GGA-PBEsol gives MgAg2SiS4 [Pmn21] (constrained to the Ag2CdSiS4 lattice) a computed energy gap of 1.53 eV.
PBEsol+DMFT gives PtCo4Fe [P6/mmm] (sheared by +3% between the [0001] and [11-20] axes) a largest screened d-shell local moment in the paramagnetic phase of 2.375 Bohr magnetons and a max. d-shell μ_inst of 2.683 Bohr magnetons.
PET-MAD-S 1.6 (machine-learned potential) predicts that ZrGe5P8 [I-4] has a volume per atom of 19.8 Å³ per atom.
HSE06 gives ordered Sn1.5Si1.5N4 [C2] (+1% axial strain in the [001] direction) (remark: doubtful) a m_h* (harmonic average over directions) of 1.493 m_0.
rVV10 gives SbSeCl [Cm] a theoretical density of 4.541 g/cm^3, a ⟨d_NN⟩ of 2.838 angstrom, a unit-cell edge length a of 12.09 angstrom, a lattice parameter b of 8.132 angstrom, a lattice parameter c of 9.256 angstrom and a conventional unit-cell parameter β of 130.6 °.
HSE06 gives Ni4PtCoMn4 [P4/m] (biaxially strained by +3% in the (001) plane, cell otherwise fixed) (remark: not the ground state) a DOS near E_F (about ±0.2 eV) of 0.344 states/eV per atom, a spin polarization P close to the Fermi level of -34.47 % and a largest local magnetic moment (spin contribution) of 3.995 Bohr magnetons.
HSE06 predicts that NiSrH6 [R-3m] (remark: doubtful: two programs disagree under PBEsol) has a power reflection coefficient at 589 nm of 14.31 %.
GGA-PBEsol gives Al2CoIr2FeNb2 [P-4m2] a theoretical density of 10.94 g/cm^3, a ⟨d_NN⟩ of 2.624 angstrom, a unit-cell edge length a of 4.301 angstrom, a lattice parameter c of 6.063 angstrom and an average of the 8 shortest interatomic distances from the Nb site of 2.631 angstrom.
GGA-PBEsol predicts that MgZrPd2 [Cmmm] (+1.5% biaxial strain in the (100) plane) has a volume per atom of 17.1 Å³ per atom.
Stillinger-Weber (force field) gives Cd4HgTe2Se3 [Cm] (+3% biaxial strain in the (100) plane) an E_strain of 14.81 meV/atom and an average in-plane stress (tensile positive) of 2.544 GPa.
LDA gives AlPdCr4S8 [F-43m] (parallel spins) a largest local magnetic moment (spin contribution) of 2.453 Bohr magnetons.
r²SCAN predicts that Be3Pb3S2Se4 [Cm] (-0.75% axial strain in the [010] direction) has a volume per atom of 25.1 Å³ per atom.